Crystal & System & Method & Remark & Result \\
\hline
clean (110) facet of W & bis(ethylbenzene)molybdenum adsorbed on a full inhibitor layer of butanethiol (bound by BuSH → C4H9S* + ½ H2; 6.1 per nm²), less one molecule per cell,, lateral cell area: 1.48 nm² & r2SCAN+rVV10 & the reference layer relaxed to a lower form & min. d(H···H) between adsorbate and inhibitor 2.10 Å; elevation of the precursor's Mo above the highest non-hydrogen atom of the undisturbed layer 2.7 Å; adsorbate net charge from Bader analysis 0.01 e \\
clean (0001) facet of Ru & tris(tert-butoxy)(hydroxy)silane adsorbed on a full inhibitor layer of butanethiol (bound by BuSH → C4H9S* + ½ H2; 5.7 per nm²), less one molecule per cell,, lateral cell area: 1.57 nm² & r2SCAN+rVV10 & - & min. d(H···H) between adsorbate and inhibitor 2.03 Å; elevation of the precursor's Si above the highest non-hydrogen atom of the undisturbed layer 2.0 Å; adsorbate net charge from Bader analysis 0.00 e \\
clean (0001) facet of Co & bis(cyclopentadienyl)cobalt adsorbed on a full inhibitor layer of butanethiol (bound by BuSH → C4H9S* + ½ H2; 6.1 per nm²), lateral cell area: 1.47 nm² & r2SCAN+rVV10 & - & min. d(H···H) between adsorbate and inhibitor 2.14 Å; elevation of the precursor's Co above the highest non-hydrogen atom of the undisturbed layer 3.8 Å; adsorbate net charge from Bader analysis 0.05 e \\
clean (100) surface of TiN & (ethylcyclopentadienyl)(pyrrolyl)ruthenium adsorbed on a full inhibitor layer of aniline (bound by aniline → C6H6N* + ½ H2; 4.5 per nm²), less one molecule per cell,, lateral cell area: 1.78 nm² & r2SCAN+rVV10 & - & min. d(H···H) between adsorbate and inhibitor 2.19 Å; elevation of the precursor's Ru above the highest non-hydrogen atom of the undisturbed layer 2.8 Å; adsorbate net charge from Bader analysis 0.00 e \\